DFT results

When a Ga atom (bonded to 4 O; 3.65 Å from the defect) at an O vacancy with one H 2.1 Å away (charge -1; as H on metal; the missing O was bonded to 3 Ga; the metals nearest to the vacant site are Ga at 1.4 Å, Ga at 1.6 Å, Ga at 2.2 Å, Ga at 3.2 Å and Ga at 3.6 Å) in amorphous Ga2O3 is calculated with HSE06 on r²SCAN geometries (remark: such values missed their lab check; a learned potential made the glass; metals trap two of the electrons; the sign means little, as η is near 1), the quadrupole coupling C_Q of ⁷¹Ga is 17.7 MHz.
When the reaction Cu(P(CH3)3)(acac)* → Cu(CH3C(O)CHC(CH2)O)(P(CH3)3)* + H* on Al-terminated θ-CuAl2(001) precovered with 15.9 Al per nm² (1.83 nm² cell, acac: acetylacetonate) is calculated with RPBE//rev-vdW-DF2 (remark: the surface itself rearranges; the clean surface was searched harder than the layer; it binds differently on the clean surface), the energy of the transition state less that on the clean surface, both relative to the gas is 0.34 eV.
When the reaction O-H* + TiCl4 → O-TiCl3* + HCl (first ligand exchange) on hydroxylated h-La₂O₃(0001) with 10.0 OH/nm² (1.20 nm² slab cell) is calculated with r²SCAN+rVV10 (remark: not checked against measurements), the reaction energy (from the separated reactants to the separated products) is -1.48 eV, the reaction energy (from the separated reactants to the separated products, at the best site found) is -2.40 eV, the reaction energy (from the separated reactants to the adsorbed products, before desorption) is -1.62 eV and the desorption energy of the gaseous product is 0.14 eV.
We ran HSE on Pt on Ge's site in Ge4Se3S (P-1) (an ordered alloy, on the 2i site with 1 S + 2 Se neighbours at a mean 2.53 Å) (remark: a further charge may be stable) and found that its lowest stable charge is -2 e.
When an O atom (bonded to 4 In at 2.10 to 2.36 Å) in amorphous In-Ga oxide (In:Ga = 3:1) (defect-free, quenched sample 7) is calculated with LAK on r²SCAN geometries (remark: such values missed their lab check; a learned potential made the glass), the quadrupole coupling C_Q of ¹⁷O is -2.58 MHz.
We ran r²SCAN+rVV10 on the band of the O-H stretch of hydrogen-bonded OH bonded to two Al (one mode per cell) at the reacting site after the step O-H* + Ru(EtCp)2 → O-Ru(EtCp)* + EtCpH on hydroxylated α-Al2O3(0001), with 15.3 bridging OH per nm² (1.4 nm² cell) (remark: the product may have lower forms) and found that its mean length of the stretching bonds is 0.962 Å, its Cartesian force constant between the bond's two atoms (along the bond) is 47.5 eV/Å² and its hydrogen-bond length from H to O is 1.96 Å.
When an O atom (bonded to 2 In and 2 Zn; 3.68 Å from the defect) at an O vacancy (charge +2; the missing O was bonded to 1 In, 1 Ga and 1 Zn; nearest metals In at 2.3 Å, Zn at 2.7 Å, Zn at 2.7 Å, Ga at 3.2 Å and Ga at 3.4 Å) in amorphous In-Ga-Zn oxide (In:Ga:Zn = 4:2:3) is calculated with HSE06 on r²SCAN geometries (remark: such values missed their lab check; a learned potential made the glass; includes a lasting rearrangement of the glass; the sign means little, as η is near 1), the quadrupole coupling C_Q of ¹⁷O is 1.72 MHz.
We ran RPBE//rev-vdW-DF2 on HiPr-amd adsorbed on Ni/Si-terminated NiSi(010) (axes b < a < c) (HiPr-amd: N,N'-diisopropylacetamidine) (remark: the same calculation in rev-vdW-DF2 missed its lab check; may include a sideways shift of the top layer, which this method favours) and found that its adsorption energy (negative if bound) is -0.34 eV and its formation energy (against CH4(g), NH3(g) and H2(g)) is 7.91 eV.
We ran HSE on the C_Ge–S_Ge complex in Ge (at the measured lattice, charge +1, spin 1/2, about C3v symmetry, nucleus: Ge with 4 Ge at 2.44 to 2.45 Å, 6.37 Å from the atom with the most spin, mean of 3 alike) and found that its net spin on the atom (in its Voronoi cell) is 0.005 electrons and its net p spin on the atom (in its PAW sphere) is 0.003 electrons.
We ran r²SCAN+rVV10 on diamond(111), with one H on each top C atom, after adsorbing 1.1 O per nm² (lateral cell area of 0.88 nm²) (remark: from a provisional projection) and found that its mean O-C ICOHP (added O bonded to 1 C and 1 H) is -11.43 eV, its mean O-C bond order ICOBI (added O bonded to 1 C and 1 H) is 0.93, its mean O-H ICOHP (added O bonded to 1 C and 1 H) is -9.57 eV and its mean O-H bond order ICOBI (added O bonded to 1 C and 1 H) is 0.82.
When H interstitial in amorphous In-Hf-O (In:Hf = 5:1) (sample #4 (155 atoms), Fermi level at the CBM, relative to ½H₂) is calculated with r²SCAN (remark: a learned potential made the glass; not checked against measurements), the formation energy at the most stable site (charge +1) is -1.22 eV and the formation energy at the most stable site (charge -1, counting only the hydride at -1) is 0.92 eV.
When the reaction HCOOH* → HCOO* + H* on Ru(10-15) precovered with 1.8 (EtCp) per nm² (1.69 nm² cell) is calculated with r²SCAN+rVV10//rev-vdW-DF2 (remark: not checked against measurements; an adsorbed state may be short-lived), the reaction energy (each species adsorbed separately) is -1.53 eV.
When the point defect Pd_Ga in AsGa (charge 0, spin 3/2, about Td symmetry, nucleus: As with 3 Ga at 2.45 Å and 1 Pd at 2.46 Å, 2.46 Å from the atom with the most spin, mean of 4 alike) is calculated with DD-PBE0 on HSE06 geometries (remark: the ground state is unsure), the quadrupole coupling eQVzz/h of ⁷⁵As is 10.5 MHz and the net spin on the atom (in its Voronoi cell) is 0.265 electrons.
We ran r²SCAN on ordered Y-for-Al substitution (1 per 4 Al sites) in AlN (P6₃mc, hexagonal) (wurtzite-derived Al₃YN₄ cell in P3m1, no net charge, (0001) planes fully occupied by yttrium, shear loading along [-12-10] on (10-10), relaxed so that only the applied shear stress remains) (remark: the cell distorts with no load, and only one orientation of that was followed; a plane has slipped, so the cell is no longer wurtzite) and found that its true shear stress (at 21% shear strain) is 14.6 GPa and its true shear stress (at 24.5% shear strain) is 14.1 GPa.
When the B_Be–F_O complex in α-BeO (charge 0, atom: O with 1 B at 1.45 Å and 2 Be at 1.59 to 1.60 Å, 1.5 Å from the defect) is calculated with PBEsol ΔSCF on r²SCAN geometries (remark: such values missed their lab check), the core-level O 1s binding-energy shift (relative to the perfect crystal) is -0.54 eV.
We ran GGA-PBEsol on the band of the Si-Cl stretch of Cl bonded to Si (mixed with the Mo-Si stretch of Si bonded to three Cl and Mo; one mode per cell) at the reacting site after the step SiCl4 → SiCl3* + Cl* on clean Mo(110) (lateral cell size 1.1 nm²) (remark: the product may have lower forms) and found that its mean length of the stretching bonds is 2.071 Å.